low-cristobalite SiO2(101) (single-silanol coverage: 4.9 nm⁻²), loss peak (mostly the O-H stretch of weakly hydrogen-bonded OH bonded to Si; the lower in wavenumber of 2 such) in the infrared difference spectrum (after less before, reacting groups only, field normal to the surface, 20 cm-1 line width) of the step O-H* + Mo(NMe2)4 → O-Mo(NMe2)3* + HNMe2, A_cell = 1.6 nm² by r2SCAN+rVV10 (remark: not checked against measurements; the product may have lower forms) → infrared (IR) absorption intensity lost per simulation cell, as for one line of the same height 36 km/mol